Computed values

We ran DFT (r2SCAN) on interstitial C in beta-Si3N4 (P63/m) (in its lowest form at each charge) (remark: not checked against measurements) and found that its transition level above valence band (0/-1) is 1.83 eV, its pressure coefficient of the transition level's height above the valence band (0/-1) is -1 meV/GPa and its pressure coefficient of the transition level's depth below the conduction band (0/-1) is 16 meV/GPa.
We ran ωB97X-D3(BJ) on gaseous IrCp(chd) (name: (1,3-cyclohexadiene)(cyclopentadienyl)iridium) and found that its Hirshfeld charge on the Ir atom is 0.15 e, its Hirshfeld charge on the cyclopentadienyl ligand is -0.02 e and its Hirshfeld charge on the 1,3-cyclohexadiene ligand is -0.13 e.
We ran DFT (r2SCAN) on the (V_Hf + H_i) complex in hafnon (hafnium(IV) silicate) (charge -1, C1 symmetry, local vibrational mode: the 3rd highest of 3 found about its light atoms, in a phonon gap) (remark: its lab check passed, but had no case like this; further local modes may be missing; may lie within the host's longitudinal optical band) and found that its harmonic wavenumber is 714 cm-1 and its harmonic wavenumber (¹⁸O in place of ¹⁶O at the defect's O) is 706 cm-1.
We ran rev-vdW-DF2 on r²SCAN+rVV10 geometries on the reaction Y-O + HF → Y-F + H-O of one molecule with one Y-O bond in amorphous Y2Si2O7 (at one 2.41 Å bond picked for a low transition state, with the attacked Y bonded to 8 O, and the leaving O to 1 Si and 3 Y at angles of 96°, 101° and 151° to the bond) (remark: the same calculation in r2SCAN+rVV10 missed its lab check on reaction energies; a learned potential made the glass; other bonds change too; the search is unsure in glasses with a metal; the molecule falls apart with no barrier; the attacked bond doesn't fully break) and found that its reaction energy (from the free gas and the empty glass, negative if favourable) is -1.45 eV.
We ran DFT (r2SCAN) on an In atom (bonded to 6 O at 2.10 to 2.38 Å) in a-InGaZnO (In:Ga:Zn = 3:1:2) (pristine structure from quench run 4) (remark: such values missed their lab check, which had only other elements; a learned potential made the glass) and found that its quadrupole coupling C_Q of ¹¹⁵In is -246 MHz and its field-gradient asymmetry η is 0.66.
When Zn(C2H5)(acac) adsorbed on Rh(111) (acac: acetylacetonate) is calculated with detailed balance with unit sticking on r²SCAN+rVV10//rev-vdW-DF2 (remark: the same calculation in rev-vdW-DF2 missed its lab check on binding energies; the slab's lower magnetic state isn't used), the log10 of the desorption rate constant in s⁻¹ (200 °C) is -12.3, the log10 of the desorption rate constant in s⁻¹ (300 °C) is -6.7 and the log10 of the desorption rate constant in s⁻¹ (400 °C) is -2.7.
We ran optB88-vdW//rev-vdW-DF2 on the reaction CCO* → CO* + C* on Ru(10-15) (remark: not checked against measurements) and found that its reaction energy (each species adsorbed separately) is -0.40 eV.
When oxygen vacancy in amorphous In–Ga–Zn–O (In:Ga:Zn = 1:3:6) (structure 3, 154 atoms per cell) is calculated with HSE06 (relaxed in HSE06) (remark: a learned potential made the glass; not checked against measurements; the RPA puts such levels lower in energy), the transition level below conduction band (+2/0, between each charge's most stable site) is 0.15 eV.
When the reaction Pt(acac)* → Pt(CH3C(O)CHC(CH2)O)* + H* on Pt(111) (acac: acetylacetonate) is calculated with harmonic transition-state theory on rev-vdW-DF2 (remark: this method missed its lab check on barriers), the log10 of the forward rate constant in s⁻¹ (200 °C) is 4.6, the log10 of the forward rate constant in s⁻¹ (300 °C) is 5.8, the log10 of the forward rate constant in s⁻¹ (400 °C) is 6.6 and the log10 of the backward rate constant in s⁻¹ (300 °C, per site at unit coverages) is 4.2.
We ran PBE0-D3(BJ) on gaseous Al(C2H5)3 and found that its Al-C distance (centre to ligand) is 1.967 Å, its intrinsic atomic orbital charge on the central Al is 1.12 e and its Bader charge on the central Al is 2.27 e.
When a single Cu adatom on Ti(0001) under 1.5% of biaxial compression is calculated with DFT (PBEsol) (remark: the program warned about an electronic state), the distance to the nearest Ti atom (at its lowest site) is 2.51 Å, the height above the clean surface's outermost atom (at its lowest site) is 1.79 Å and the magnitude of its Hirshfeld spin moment (at its lowest site) is 0.02 μB.
We ran r²SCAN+rVV10 on the reaction Zn (adatom) + Al (top layer) → Zn (top layer) + Al (adatom) (an adatom's exchange into the top layer) on clean AlN (10-10) (A = 1.23 nm² per surface cell) and found that its zero-point correction to the activation barrier is -0.04 eV and its zero-point correction to the reaction energy is -0.01 eV.
We ran transition-state theory on HSE06-D3(BJ)//r²SCAN+rVV10 (no better than guessing on published processes) on the initial uptake of PCl3 with no inhibitor on Si(110), with one H on each top Si atom versus amorphous SiO2 with 4.1 OH per nm² (under 10 Pa of precursor) (remark: r2SCAN+rVV10 missed its lab check on sticking probabilities; first steps on ideal surfaces, not a film's selectivity; one patch of a glass that a learned potential made; the limits are for a further step that takes 1 s or no time; the slab has a lower form; this approach missed its lab check on selectivity) and found that its lower limit of log10 of the uptake rate on H-terminated Si(110) over that on SiO2 (400 °C) is -5.6, its lower limit of log10 of the uptake rate on H-terminated Si(110) over that on SiO2 (500 °C) is -4.8, its upper limit of log10 of the uptake rate on H-terminated Si(110) over that on SiO2 (400 °C) is -4.3 and its upper limit of log10 of the uptake rate on H-terminated Si(110) over that on SiO2 (500 °C) is -3.8.
We ran HSE06 (relaxed in HSE06) on O interstitial in amorphous In-Ga-O (In:Ga = 1:5) (at a site where it rests at charge 0 as a peroxide ion, with O bonded to Ga at 1.88 Å, In at 2.13 Å, and O bonded to Ga at 1.86 Å) (remark: a learned potential made the glass; not checked against measurements, and a related check on crystals missed; the RPA puts such levels lower in energy; one site in one model; includes a lasting rearrangement of the glass) and found that its transition level below conduction band (0/-2) is 1.34 eV.
We ran LAK ΔSCF on r²SCAN geometries on an O atom (neighbours Ga at 1.91 Å (which has 4 O), In at 2.14 Å (5 O), Zn at 2.20 Å (3 O), In at 2.21 Å (4 O); 2.54 Å from the defect) at an O vacancy holding one H (charge +1; as H on metal; the missing O was bonded to 1 In, 1 Ga and 2 Zn; nearest metals Zn at 1.7 Å, Zn at 1.9 Å, Ga at 2.2 Å, In at 2.5 Å and Zn at 3.1 Å) in low-density amorphous InGaZnO4 (4.75 g/cm³) (remark: not checked against measurements; a learned potential made the glass; without the cell's charged background, about 0.2 eV higher per unit of positive charge) and found that its core-level O 1s binding-energy shift (relative to its element's mean in the defect-free film) is 0.83 eV.
When the gas-phase reaction HfI4 + SiH(OSiH3)3 → Hf(Si(OSiH3)3)I3 + HI (second reactant: a molecular model of a hydride; surface modeled: silica) is calculated with ωB97X-D3(BJ) (remark: the new group bends back onto the metal, which a surface may not allow), the Hf-Si distance (new bond in the first product) is 2.59 Å, the Hf-Si Mayer bond order (new bond in the first product) is 0.91 and the Hirshfeld charge on the Hf in the first product is 0.37 e.
We ran r²SCAN+rVV10 on an adsorbed gold cluster of 5 atoms on single-layer WSe2 (lowest-energy non-flat-lying structure) and found that its shortest Au-Au distance within the cluster is 2.64 Å, its shortest distance to a surface Se atom is 2.49 Å, its net Bader charge on the cluster is -0.18 e, its net Hirshfeld spin moment on the cluster is 0.7 μB and its adhesion energy against the free cluster frozen in this shape (positive if bound) is 2.08 eV.
When the (N_i + N_i) complex in monoclinic hafnium(IV) oxide (P21/c, no. 14) (charge -1, spin 1/2, about Ci symmetry, nucleus: O with 3 Hf at 2.06 to 2.11 Å and 1 N at 2.34 Å, 2.34 Å from the atom with the most spin, mean of 2 alike) is calculated with hybrid DFT (HSE06), the isotropic ¹⁷O hyperfine coupling a is -6.05 MHz, the axial ¹⁷O hyperfine coupling b (A∥ = a + 2b) is -3.76 MHz, the quadrupole coupling eQVzz/h of ¹⁷O is 2.29 MHz, the field-gradient asymmetry η is 0.75, the net spin on the atom (in its Voronoi cell) is 0.024 electrons and the net s spin on the atom (in its PAW sphere) is 0.001 electrons.
When an unsupported 6-cation-layer Hf0.5Zr0.5O2 (111) slab cleaved from the monoclinic P21/c phase (alternately stacked hafnium and zirconium planes, uncoated) is calculated with r²SCAN+rVV10 (remark: this method missed its lab check), the change from the bulk in the spacing between cation layers 1 and 2 (counted from the surface, mean of both faces) is -0.2 %, the change from the bulk in the spacing between cation layers 2 and 3 (counted from the surface, mean of both faces) is 0.2 % and the change from the bulk in the spacing between cation layers 3 and 4 (counted from the surface, mean of both faces) is 0.2 %.
We ran PBE0-D3(BJ)/SMD//B3LYP-D4 on the aqueous cleavage of the Si-O bond of Si(OPO(OH)2)(OSiH3)2-OSiH3 (a cluster model of SiO2) by H3PO4 (3 further explicit waters, etchant at 1 mol/L, associative path) (remark: this method missed its lab check) and found that its Gibbs energy of the reactant complex relative to the separated reactants (25 °C) is -18.1 kJ/mol, its Gibbs energy of the first intermediate relative to the separated reactants (adduct, 25 °C) is 15.1 kJ/mol, its Gibbs energy of the second intermediate relative to the separated reactants (adduct, 25 °C) is 24.9 kJ/mol, its Gibbs energy of the third intermediate relative to the separated reactants (adduct, 25 °C) is 21.3 kJ/mol, its Gibbs energy of the third transition state relative to the separated reactants (Si-O breaks, 25 °C) is 30.6 kJ/mol and its Gibbs energy of the product complex relative to the separated reactants (25 °C) is -9.4 kJ/mol.
When the reaction HCl(g) → HCl(surface, split or whole) on restructured a-SiO2 terminated by free OH after adsorption of 0.7 HCl molecules per nm² (surface area of 1.45 nm² per cell) is calculated with r²SCAN+rVV10 (remark: not checked against measurements; a rebuilt layer, which a real surface needn't reach; its edge-sharing tetrahedra may be unusually reactive; one patch of a glass that a learned potential made), the mean reaction energy (from zero up to this coverage) is -1.82 eV.
We ran PBEsol on r²SCAN geometries on Mg on Ti's site in amorphous Ti42Si8N50 (mean over sites) (remark: not checked against measurements; a learned potential made the glass; some hops don't start from their lowest state; some hops differ from the host atom's; only 2 sites gave a value; sites were chosen for an easy hop of the host's atom) and found that its binding energy to a neighbouring Ti vacancy (positive if they attract) is 0.05 eV.
We ran HSE06 on r²SCAN geometries on an O atom (bonded to 3 In and 1 Zn; 2.87 Å from the defect) at an O vacancy holding one H (charge -1; as H on metal; the missing O was bonded to 3 In and 1 Zn; nearest metals Zn at 1.9 Å, In at 2.2 Å, In at 2.6 Å, In at 3.1 Å and Zn at 3.7 Å) in amorphous In-Ga-Zn oxide (In:Ga:Zn = 1:1:2) (remark: such values missed their lab check; a learned potential made the glass; metals trap two of the electrons, and in HSE06 such forms are almost never as stable as charge +1; includes a lasting rearrangement of the glass) and found that its quadrupole coupling C_Q of ¹⁷O is 1.22 MHz.
We ran HSE06-D3//r²SCAN+rVV10 on CH4 adsorbed on Si0.5Ge0.5(100) terminated by OH at every dimer Si and H at every dimer Ge, on alternating sides of the row (intact molecule, surface coverage 0.82 nm^-2) (remark: not checked against measurements; one random arrangement of the alloy) and found that its adsorption energy (negative if bound) is -0.18 eV.
When a freestanding NW (wire axis ∥ [100], D = 1.01 nm) of tantalum monoarsenide (I41md, no. 109) (16 atoms/cell, cell formula Ta8As8) is calculated with RPBE on rescaled r²SCAN geometries (remark: not checked against measurements; partly reconstructed from the ideal cut), the excess energy over the bulk crystal (0 K) is 0.643 eV/atom and the excess energy per nominal surface area (0 K) is 1.47 J/m².
We ran r²SCAN+rVV10 on the reaction iPrOH → C3H7O* + H* (by C-H scission; iPrOH = isopropanol) on bare Mo(110) surface (A = 1.12 nm² per cell) (remark: this method missed its lab check on barriers) and found that its activation barrier (from the adsorbed state) is 0.69 eV and its transition-state energy (relative to the separated reactants) is -0.51 eV.
When the transition state of the gas-phase ligand exchange MoO2Br2 + BCl3 → MoO2BrCl + BBrCl2 (singlet path, step 2 of 2) is calculated with ωB97X-D3(BJ), the Mo-Br distance (bond that the reaction breaks) is 2.86 Å, the Mo-Br Mayer bond order (bond that the reaction breaks) is 0.40, the B-Cl distance (bond that the reaction breaks) is 2.31 Å, the B-Cl Mayer bond order (bond that the reaction breaks) is 0.42, the Mo-Cl distance (bond that the reaction forms) is 2.36 Å and the Mo-Cl Mayer bond order (bond that the reaction forms) is 0.78.
When Pca2₁ HfO2 with Al on 6.25% and Nb on 6.25% of the cation sites ((001) film, 0% epitaxial strain, one Hf28Al2Nb2O64 SQS supercell) is calculated with DFT-LDA (remark: not checked against measurements), the mean static permittivity (at fixed strain) is 22.0, the static permittivity normal to the film (at fixed strain) is 22.6, the mean optical permittivity is 5.21, the static permittivity along the long axis a (at fixed strain) is 19.1, the static permittivity along b (at fixed strain) is 24.3 and the static permittivity along the polar axis c (at fixed strain) is 22.6.
When the reaction HfCpCl3 → HfCl3* + C5H5* (HfCpCl3 = trichloro(cyclopentadienyl)hafnium) on bare Cu(111) surface (A = 0.88 nm² per cell) is calculated with rev-vdW-DF2//r²SCAN+rVV10 (remark: not checked against measurements), the reaction energy (from the separated reactants to the adsorbed products) is -0.55 eV.
We ran r²SCAN+rVV10 on the reaction PH3(g) → PH2* + H* (dissociative adsorption) at the two atoms of one dimer (bare As and bare As) on clean (001) surface of GaAs in the c(4×4)β structure (the block's central dimer, A_cell = 1.28 nm²) and found that its zero-point correction to the activation barrier (from the adsorbed state) is -0.09 eV, its zero-point correction to the transition-state energy (relative to the separated reactants) is -0.05 eV and its zero-point correction to the adsorption energy before reaction is 0.04 eV.
When the surface reaction CH2NH_ads → CH2N_ads + H_ads on NiSi(111), Ni/Si termination is calculated with rev-vdW-DF2 (remark: this method missed its lab check), the activation barrier from the adsorbed reactant is 1.49 eV and the energy of the transition state relative to the gas-phase reactant is -0.95 eV.
When the potassium–xenon neutral-atom pair in isolation (lowest state found, φ defined by V(r) = (Z_1Z_2e²/4πε_0r)φ(r)) is calculated with scalar-relativistic r²SCAN (remark: not checked against measurements), the screening function (3.25 Å apart) is 4.1e-05, the screening function (3.5 Å apart) is 2.21e-05 and the screening function (3.75 Å apart) is 1.26e-05.